DFT results

Crystal  Symmetry  Theory  Theoretical bandgap [eV]
Ni6Si2Ge  P-6  MS2  0.00